First-principles data

Within PBE disordered spins, mean field, BaMnNiAs2 [P4/nmm] (transition: Néel) is found to have a MFA antiferromagnetic ordering temperature T_N from disordered magnetic moments of 1572 K.
Within r2SCAN, MnCo7 [R-3m] is found to have a magnetization M of 1.99 μB/atom.
Sc2Au2InBi [I-42d] was studied in PBE, where its cell volume per atom equals 24.0 Å^3/atom.
Within r²SCAN+rVV10, Mn4F13 [P1] is found to have a mass density of 3.90 g/cm3 and a cohesive energy per atom of 4.26 eV atom⁻¹.
U2Rh3Si5 [Ibam] was studied in r2SCAN, where its mass density equals 9.27 g/cm3, its energy above the lowest-energy combination of other phases equals -19 meV/atom, its cohesive energy per atom equals 5.90 eV atom⁻¹ and its DOS at the Fermi level equals 0.62 per eV per atom.
Cs2Sc3F11 [Pmmm] was studied in r2SCAN, where its mass density equals 3.36 g/cm3, its energy above the lowest-energy combination of other phases equals 28 meV/atom and its cohesive energy per atom equals 5.41 eV atom⁻¹.
K3Au(N3)2 [P-3m1] was studied in a fit to the RPA's screening (on r²SCAN's bands), where its inverse screening length equals 1.17 Å⁻¹.
Within r2SCAN, Ba2LaReO6 [P-1] is found to have a magnetization M of 0.00 μB/atom.
Within PBE, UZr2Nb2 [R-3m] is found to have a cell volume per atom of 20.4 Å^3/atom.
Within r2SCAN, Pa2Ru3Ge [R-3m] is found to have a formation energy from the elements of -0.60 eV atom⁻¹.
Rb2BaCr2O8 [R-3m] was studied in HSE06, where its theoretical direct band gap equals 4.65 eV.
KFeCl3 [Pnma] was studied in PBE, where its formation energy from the elements equals -1.25 eV atom⁻¹.